First-principles data

Task: estimate the HSE06 result for the point defect In_Pb (site 1 of 2) in Pb2ZrNbO6 (space group R3m, no. 160) (substituted fraction x = 1/8).
Answer: substitution energy -1.2 eV

Task: estimate the PBEsol result for Nb5VCr2 (space group C2, no. 5).
Answer: volume per atom 15 Å^3/atom